Computed values

Calculations on the O-W pair (OS–WMo) in 2H-MoS2 (2H polytype, at the measured lattice, charge 0, atom: W with 1 O at 2.05 Å and 5 S at 2.39 to 2.41 Å, part of the defect) with DFT (r2SCAN) yield a QTAIM atomic charge of W in the ground state of 1.56 e. Calculations on the breaking of the Ta-O bond in a cluster model of Ta2O5, TaO(OH)2-OTaO(OH)2, on reaction with OH⁻ in the aqueous phase (4 further explicit waters, etchant at 1 mol/L, hydrolysis) with ωB97M-V/SMD//B3LYP-D4 (remark: this method missed its lab check; includes the metal's uptake of water; the metal may hold too few waters; forms with a further bridge, which can be much lower, were left out) yield a ΔG of the reactant complex vs. separated reactants (25 °C) of -151.1 kJ/mol, a ΔG‡ (Ta–O cleavage, 25 °C, vs. separated reactants) of -94.4 kJ/mol and a ΔG(separated reactants → product complex) at 25 °C of -118.3 kJ/mol. Calculations on the intermediate formed during Ge–O scission of Ge(SiH3)3-OH (SiGe model cluster) by HF2⁻ in water (3 further explicit waters, etchant at 1 mol/L, associative path; at this point: adduct) with B3LYP-D4/C-PCM yield a Ge–O distance to the leaving group of 2.522 Å, an internuclear separation R(Ge–F) of the new bond of 1.895 Å and a bond angle between the newly attached and departing groups of 178 degrees. With HSE06 ΔSCF on r2SCAN+rVV10 geometries, we obtain for an F atom (bonded to Ga of the surface) of reacted XeF2 (split into Xe (with no bond to the surface), F (on Ga) and F (on As)) on clean GaAs(110) slab (coverage 0.74 per nm²) (remark: not checked against measurements; other products may be lower) a F 1s BE shift (reference: F attached to Xe in XeF2 vapor) of -3.15 eV. Calculations on CH3 adsorbed on Al/Ir-terminated IrAl(110) precovered with 9.8 Al per nm² (1.02 nm² cell) with rev-vdW-DF2 (remark: the search may have missed a lower arrangement of the layer) yield a closest C(ads)–Al(surf) contact of 1.97 Å and a d_C–H of the adsorbed species of 1.10 Å. With DFT (r2SCAN), we obtain for a Zn atom (bonded to 5 O; to 4 O without the defect; 2.72 Å from the defect) at interstitial H (charge -1; as a hydroxyl; nearest metals Zn at 2.5 Å, Zn at 2.7 Å, In at 2.8 Å, Zn at 2.8 Å and In at 3.1 Å) in a-InZnO (In:Zn = 1:2) (remark: not checked against measurements; a learned potential made the glass; it may ionize in a larger cell; metals trap two of the electrons, and in HSE06 such forms are almost never as stable as charge +1; includes a lasting rearrangement of the glass; without the cell's charged background, about 0.2 eV higher per unit of positive charge; with the core hole its sign may differ) an initial-state chemical shift of the Zn 1s binding energy from its mean in the defect-free film of -0.24 eV and an initial-state contribution to the Zn 1s binding energy shift, referenced to the same atom with no defect present of -0.01 eV. Calculations on the Ca-Ga pair (CaAl–GaAl) in wurtzite AlN (charge 0, spin 1/2, about C1 symmetry) with r2SCAN on HSE06 geometries yield a total net spin on aluminum atoms of 0.00 electrons, a total net spin on calcium atoms of 0.05 electrons, a total net spin on gallium atoms of -0.01 electrons and a total net spin on nitrogen atoms of 0.96 electrons. Calculations on Ga-vacancy defect near the interface of a pseudomorphically strained Al0.25Ga0.75N epilayer on GaN(0001) (3.6 Å into the GaN from interface 1, the Ga face, (0001), of GaN against Al0.25Ga0.75N, at a site bonded to 4 N) with HISS (remark: one site in one model; a broken-symmetry spin state; the same calculation in HSE06 missed its lab check) yield an effective electron correlation energy, U_eff, of the defect in charge state 0 of 0.45 eV. With DFT-PBEsol, we obtain for the band of the bend of OH bonded to Ga (one mode per cell) at the reacting site before the step O-H* + SiH3(NiPr2) → O-SiH3* + HNiPr2 on amorphous InGaZnO4 with 6.9 OH/nm² (1.2 nm² cell) (remark: not checked against measurements; one small patch, and a learned potential made the glass) an IR band intensity per simulation cell (electric field along the surface normal) of 18 km/mol. With DFT (r2SCAN), we obtain for manganese at the carbon position in trigonal W₂C (space group P-31m) (most favorable crystallographically distinct site, rich conditions limited only by the pure elements or spontaneous vacancies, no other intermetallics or compounds included) (remark: not checked against measurements) a Mn impurity formation energy in the W-rich limit, referenced to bulk Mn of 3.82 eV and a Mn impurity formation energy in the C-rich limit, referenced to bulk Mn of 3.90 eV. Calculations on the third transition state in the aqueous cleavage of the Si-N bond of Si(OH)3-NHSi(NH2)3 (a cluster model of silicon nitride) by F⁻ (3 further explicit waters, etchant at 1 mol/L, associative path; at this point: Si-N breaks) with B3LYP-D4/C-PCM yield a Si–N distance to the leaving group of 2.334 Å and an imag. freq. (abs. value) of 161 1/cm. With PBEsol on HSE06 geometries, we obtain for the Y-O pair (Y_La–O_i) in hexagonal La2O3 (charge -1, spin 1/2, about Cs symmetry, nucleus: La with 7 O at 2.35 to 2.73 Å, 3.93 Å from the atom with the most spin) (remark: this charge is never the stable one) a Voronoi atomic spin population ρ of 0.013 electrons. With collision-limit rate theory on r2SCAN-D4//ωB97X-D3(BJ), we obtain for the gas-phase ligand exchange AlH(CH3CH(CH3)O)(CH3) + BH3 → AlH2(CH3CH(CH3)O) + BH2CH3 (remark: not checked against measurements; no saddle was found, and the real rate may be far lower; the pair may be trapped as a complex) a common logarithm of an upper bound on the second-order rate coefficient in cm³ molecule⁻¹ s⁻¹ at 100 °C in the infinite-pressure limit of -9.2, a common logarithm of an upper bound on the second-order rate coefficient in cm³ molecule⁻¹ s⁻¹ at 200 °C in the infinite-pressure limit of -9.2, a common logarithm of an upper bound on the second-order rate coefficient in cm³ molecule⁻¹ s⁻¹ at 300 °C in the infinite-pressure limit of -9.1 and a common logarithm of an upper bound on the second-order rate coefficient in cm³ molecule⁻¹ s⁻¹ at 400 °C in the infinite-pressure limit of -9.1. Calculations on an O vacancy near the interface of HfO2/SiO2 on Si(001) (model 2) (2.0 Å into the amorphous HfO2 from interface 3, the second interface of SiO2 with HfO2, at a site bonded to 3 Hf) with HISS (remark: one site in one model; one charge is only metastable; the defect moves or rebonds away from this site; a nearby site is lower; a lower state of another sort isn't counted; a lower structure may be missing; the same calculation in HSE06 missed its lab check) yield an energy of the +2/+1 charge transition level above the valence-band maximum of silicon of 3.18 eV. With CCSD(T)//ωB97X-D3(BJ), we obtain for the gas-phase protolysis VCl4 + H2O2 → V(OOH)Cl3 + HCl (remark: the same calculation in ωB97M-V missed its lab check on activation energies; its basis overbinds saddles with such heavy atoms, so the barrier is probably too low) an activation enthalpy at 298 K relative to the separated reactants on the doublet surface of 20.6 kJ/mol. Calculations on a Ga dangling bond (back-bonds to two As and one O) near Al2O3 on In0.5Ga0.5As(001) with a cation-terminated surface (0.5 Å into the In0.5Ga0.5As from interface 2, the lower cation-terminated (001) face of In0.5Ga0.5As against Al2O3, total charge 0, reaction: Ga-H + NH3 → Ga-NH2 + H2) with HISS (remark: one path at one site in one model; not checked against measurements) yield an ETS − EIS of 1.65 eV, a reverse activation energy of 1.30 eV and an EFS − EIS of 0.35 eV. With transition-state theory on PBEsol with r2SCAN+rVV10's prefactor, we obtain for a single zinc adatom at the B-type step edge, with its triangular microfacet, on copper (111) (remark: the same calculation in r2SCAN+rVV10 missed its lab check on barriers; the prefactor is assumed, and may be tenfold off) a rate constant k(25 °C) per path for descent of the step by the exchange mechanism of 3.6e+08 s⁻¹, a rate constant k(100 °C) per path for descent of the step by the exchange mechanism of 1.9e+09 s⁻¹, a rate constant k(250 °C) per path for descent of the step by the exchange mechanism of 1.3e+10 s⁻¹ and a rate constant k(400 °C) per path for descent of the step by the exchange mechanism of 3.8e+10 s⁻¹. Calculations on a Ga atom (bonded to 4 O at 1.85 to 1.91 Å) in amorphous In-Ga oxide (In:Ga = 1:5) (defect-free, quenched sample 8) with LAK on r2SCAN geometries (remark: such values missed their lab check; a learned potential made the glass) yield a C_Q (e²qQ/h) of ⁷¹Ga of 20.4 MHz. Calculations on the N-vacancy pair (NC–VSi) in 4H-SiC (on the hexagonal site of C and the quasi-cubic site of Si, net spin 2 μB at charge -1 and 1 μB at charge -2) with hybrid DFT (HSE06) (remark: the carrier changes its orbital on the way; such barriers missed their lab check, and real ones can be far lower) yield a Marcus barrier height for electron trapping at the defect with charge -1 of 0.20 eV. With rev-vdW-DF2, we obtain for the band of the symmetric C-H stretch of CH3 bonded to N (2 modes per cell) at the reacting site before the step SiMe3* → SiMe2* + Me* (earlier: SiMe3(NMe2) dissociates at its bond to NMe2) on clean Al(111) surface (1.1 nm² cell) (remark: not checked against measurements) an IR band intensity per simulation cell (electric field along the surface normal) of 10 km/mol. With DD-PBE0 on HSE06 geometries, we obtain for the N-vacancy pair (NGe–VGe) in diamond-cubic Ge (at the measured lattice, charge -2, spin 1/2, about Cs symmetry, nucleus: N with 3 Ge at 1.94 to 1.95 Å, part of the defect, 4.18 Å from the atom with the most spin) (remark: probably depends on the cell's size; sensitive to the k-mesh) a ¹⁴N Fermi contact hyperfine constant of 0.14 MHz, an axial part b of the ¹⁴N hyperfine interaction (A∥ = a_iso + 2b) of 0.22 MHz, a ¹⁴N nuclear quadrupole coupling constant of -4.48 MHz and a Voronoi atomic spin population ρ of 0.005 electrons. With HSE06 on r2SCAN geometries, we obtain for an In atom (bonded to 5 O; 3.12 Å from the defect) at an O vacancy holding two H (charge 0; as two H on metals; the missing O was bonded to 4 In; nearest metals In at 2.2 Å, In at 2.2 Å, In at 2.3 Å, In at 2.4 Å and Ga at 3.7 Å) in a-InGaO (In:Ga = 2:1) (remark: such values missed their lab check, which had only other elements; a learned potential made the glass; the sign means little, as η is near 1) a ¹¹⁵In nuclear quadrupole coupling constant (C_Q) of -185 MHz. With r2SCAN+rVV10, we obtain for a surface O atom (bonded to Si, and to C of the adsorbate; 1.7 Å below the adsorbate-free surface's top heavy atom) beside reacted CF2 (inserted into a surface Si-O bond) on a-SiO2 with F coverage of 4.1 nm⁻² (coverage 0.69 per nm²) (remark: one small patch, and a learned potential made the glass; the surface is metastable, as it has a lower form; other products may be lower) an O-Si bond distance of 1.62 Å and a distance from surface O to the bonded C atom of the adsorbate of 1.35 Å. With rev-vdW-DF2, we obtain for Ir(100) with adsorbed Ir(CH2CH)(C2H4) a net Bader charge of the adsorbate of -0.05 e, a Δφ on adsorption at 1.19 nm² per adsorbate of -0.84 eV and a maximum harmonic vibrational wavenumber of the adsorbate of 3103 1/cm.